Q: What does r2SCAN give for AlVMoO7 [Pnma]?
A: The static relative permittivity is 9.1.

Q: What does HSE06 give for MgMo2O7 [P21/c]?
A: The static relative permittivity is 5.7.

Task: estimate the r²SCAN, with HSE06's ε∞ result for Gd3GaO6 [Cmc21].
Answer: static relative permittivity 14.5
In experiments on Gd0.3Ga0.1O0.6 (alloy), the static permittivity is 20.8 (film, stack on GaAs including 1 nm Ga2O3 template layer, quasi-static C-V).

Task: estimate the r2SCAN result for CdIn2GeN4 [Pmn21].
Answer: static relative permittivity 12.5